{"compound": "interstitial H at the Σ9 (114)[1-10] symmetric tilt grain boundary in bcc Mo", "system": "one H atom per 0.21 nm² of boundary, pulled along its normal at 0 K with the lateral lattice held, 36-site bicrystal 4.5 Å across at its narrowest with boundaries 14 Å apart", "method": "DFT (PBEsol)", "remark": "not checked against measurements; usually a few % past an instability", "ideal tensile strength (the highest normal stress) [GPa]": 30.2}
{"compound": "cubic Cu (copper)", "space_group": "Fm-3m", "system": "pulled along [100] under a steady isostatic pressure of 8 GPa, otherwise free to deform, stress and strain zeroed after pressurization", "method": "RPBE", "remark": "not checked against measurements; in r2SCAN an instability sets in before the peak", "ideal tensile strength (first peak of the true stress) [GPa]": 29.8, "engineering tensile strain at the peak stress [%]": 40}
{"compound": "hexagonal C (carbon)", "space_group": "P6_3/mmc", "system": "graphitic lattice, stretched along [0001], otherwise stress-free", "method": "optB88-vdW", "remark": "the same calculation in r2SCAN+rVV10 missed its lab check", "ideal tensile strength (first peak of the true stress) [GPa]": 2.36}
{"compound": "GaN (gallium nitride)", "space_group": "P6_3mc", "system": "ordered alloy with Fe substituting for 1 of 8 Ga atoms, WZ structure, P3m1 Ga7FeN8 cell, charge state q = 0, tension ∥ [0001], other σij = 0", "method": "RPBE", "remark": "not checked against measurements; earlier instabilities weren't tested", "ideal tensile strength (first peak of the true stress) [GPa]": 26.0, "engineering tensile strain at the peak stress [%]": 13.1, "change in the ideal tensile strength from the pure host's [%]": -0.5}
{"compound": "cubic Rh (rhodium)", "space_group": "Fm-3m", "system": "pulled along [100] under a steady isostatic pressure of 4 GPa, otherwise free to deform, stress and strain zeroed after pressurization", "method": "DFT (r2SCAN)", "remark": "not checked against measurements; run without spin, though a magnetic state lies lower at the highest stress; in r2SCAN an instability sets in before the peak", "ideal tensile strength (first peak of the true stress) [GPa]": 39.6, "engineering tensile strain at the peak stress [%]": 32.5}
{"compound": "trigonal SiO2 (silica)", "space_group": "P3_121", "system": "alpha-quartz form, [10-11] tensile test, cell otherwise relaxed", "method": "DFT (r2SCAN)", "remark": "this method missed its lab check; the indices depend on the axes' setting, which may be turned 180° about c from the usual one", "ideal tensile strength (first peak of the true stress) [GPa]": 50.4, "ratio of the ideal strength to the Young's modulus": 0.715}
{"compound": "cubic Ni (nickel)", "space_group": "Fm-3m", "system": "under [110] uniaxial tensile stress", "method": "DFT (PBEsol)", "remark": "this method missed its lab check", "ideal tensile strength (first peak of the true stress) [GPa]": 11.5, "ratio of the ideal strength to the Young's modulus": 0.039}
{"compound": "GaAs (gallium arsenide)", "space_group": "F-43m", "system": "ordered alloy with Cd substituting for 1 of 8 Ga atoms, electrically neutral F-43m cell of Ga7CdAs8, tensile test along [111], fully relaxed apart from the imposed strain", "method": "RPBE", "remark": "not checked against measurements; earlier instabilities weren't tested", "ideal tensile strength (first peak of the true stress) [GPa]": 8.47, "engineering tensile strain at the peak stress [%]": 14.1, "change in the ideal tensile strength from the pure host's [%]": -11.5}
{"compound": "InP", "space_group": "F-43m", "system": "ordered alloy with Ga on 1 of 4 In sites, neutral In3GaP4 cell of symmetry P-43m, in tension along [111], other stresses relaxed", "method": "DFT (r2SCAN)", "remark": "not checked against measurements; earlier instabilities weren't tested", "ideal tensile strength (first peak of the true stress) [GPa]": 12.3, "engineering tensile strain at the peak stress [%]": 14.1, "change in the ideal tensile strength from the pure host's [%]": -2.5}
{"compound": "tetragonal MoSi2 (molybdenum disilicide)", "space_group": "I4/mmm", "system": "C11b, uniaxial tension along [100] superimposed on a constant 4 GPa hydrostatic pressure, remaining stresses relaxed, stress and strain zeroed at the hydrostatic state", "method": "RPBE", "remark": "not checked against measurements; in r2SCAN an instability sets in before the peak", "ideal tensile strength (first peak of the true stress) [GPa]": 36.2, "engineering tensile strain at the peak stress [%]": 15}
{"compound": "HfO2", "space_group": "P21/c", "system": "baddeleyite structure, axes a < b < c, β = 100°, in tension along [101], other stresses relaxed", "method": "DFT (PBEsol)", "remark": "the same calculation in r2SCAN missed its lab check", "ideal tensile strength (first peak of the true stress) [GPa]": 10.7}
{"compound": "cubic Al (aluminum)", "space_group": "Fm-3m", "system": "pulled along [100] under a steady isostatic pressure of 4 GPa, otherwise free to deform, stress and strain zeroed after pressurization", "method": "DFT (PBEsol)", "remark": "not checked against measurements; in r2SCAN an instability sets in before the peak", "ideal tensile strength (first peak of the true stress) [GPa]": 17.4, "engineering tensile strain at the peak stress [%]": 40}
{"compound": "Si (silicon)", "space_group": "Fd-3m", "system": "ordered alloy with Sn substituting for 1 of 32 Si atoms, electrically neutral I-43m cell of Si31Sn, tensile test along [111], fully relaxed apart from the imposed strain", "method": "HSE06 on r2SCAN geometries", "remark": "not checked against measurements; a rough estimate, from a coarse k-mesh; earlier instabilities weren't tested", "ideal tensile strength (estimated at r2SCAN's peak strain) [GPa]": 21.3}
{"compound": "AlN (aluminum nitride)", "space_group": "P6_3mc", "system": "ordered alloy with Ga substituting for 1 of 2 Al atoms, wurtzite, charge-neutral AlGaN2 supercell, space group P3m1, Ga occupying entire (0001) planes, uniaxial tension along [0001], other stress components relaxed", "method": "DFT (r2SCAN)", "remark": "not checked against measurements; earlier instabilities weren't tested", "ideal tensile strength (first peak of the true stress) [GPa]": 38.0, "engineering tensile strain at the peak stress [%]": 15, "change in the ideal tensile strength from the pure host's [%]": -11.0}
{"compound": "cubic Ir (iridium)", "space_group": "Fm-3m", "system": "pulled along [100] under a steady isostatic pressure of 4 GPa, otherwise free to deform, stress and strain zeroed after pressurization", "method": "DFT (r2SCAN)", "remark": "not checked against measurements; in r2SCAN an instability sets in before the peak", "ideal tensile strength (first peak of the true stress) [GPa]": 54.4, "engineering tensile strain at the peak stress [%]": 25}
{"compound": "hexagonal Ti (titanium)", "space_group": "P6_3/mmc", "system": "under [2-1-10] uniaxial tensile stress", "method": "DFT (r2SCAN)", "remark": "this method missed its lab check; in r2SCAN the structure is unstable, or nearly so, even before it's strained; sensitive to the electronic smearing; earlier instabilities weren't tested", "ideal tensile strength (first peak of the true stress) [GPa]": 5.09, "ratio of the ideal strength to the Young's modulus": 0.036}
{"compound": "hexagonal Ru (ruthenium)", "space_group": "P6_3/mmc", "system": "under [10-11] uniaxial tensile stress", "method": "RPBE", "remark": "the same calculation in r2SCAN missed its lab check", "ideal tensile strength (first peak of the true stress) [GPa]": 26.1}
{"compound": "cubic GaP (gallium phosphide)", "space_group": "F-43m", "system": "under [110] uniaxial tensile stress", "method": "DFT (r2SCAN)", "remark": "this method missed its lab check", "ideal tensile strength (first peak of the true stress) [GPa]": 17.5, "ratio of the ideal strength to the Young's modulus": 0.117}
{"compound": "cubic Pd (palladium)", "space_group": "Fm-3m", "system": "under [110] uniaxial tensile stress", "method": "DFT (PBEsol)", "remark": "the same calculation in r2SCAN missed its lab check", "ideal tensile strength (first peak of the true stress) [GPa]": 4.77}
{"compound": "perfect crystal of CsCl-type NiAl", "system": "pulled normal to (111) at 0 K with the lateral lattice held and no shear, in its smallest cell, which allows no slip", "method": "DFT (r2SCAN)", "remark": "not checked against measurements", "ideal tensile strength (the highest normal stress) [GPa]": 29.9}
{"compound": "tetragonal In (indium)", "space_group": "I4/mmm", "system": "body-centred tetragonal structure, in tension along [110], other stresses relaxed", "method": "DFT (PBEsol)", "remark": "the same calculation in r2SCAN missed its lab check; in r2SCAN the structure is unstable, or nearly so, even before it's strained; so low a stress is rough, and there may be a later peak; the functionals may not fail in the same way; earlier instabilities weren't tested", "ideal tensile strength (first peak of the true stress) [GPa]": 0.11}
{"compound": "interstitial B at the Σ7 (321)[-111] symmetric tilt grain boundary in bcc W", "system": "one B atom per 0.38 nm² of boundary, pulled along its normal at 0 K with the lateral lattice held, 60-site bicrystal 5.5 Å across at its narrowest with boundaries 13 Å apart", "method": "RPBE", "remark": "not checked against measurements; usually a few % past an instability", "ideal tensile strength (the highest normal stress) [GPa]": 33.8}
{"compound": "cubic CoAl (cobalt aluminide)", "space_group": "Pm-3m", "system": "under [111] uniaxial tensile stress", "method": "DFT (PBEsol)", "remark": "the same calculation in r2SCAN missed its lab check", "ideal tensile strength (first peak of the true stress) [GPa]": 29.7}
{"compound": "cubic AlAs (aluminum arsenide)", "space_group": "F-43m", "system": "under [110] uniaxial tensile stress", "method": "DFT (PBEsol)", "remark": "the same calculation in r2SCAN missed its lab check", "ideal tensile strength (first peak of the true stress) [GPa]": 12.3}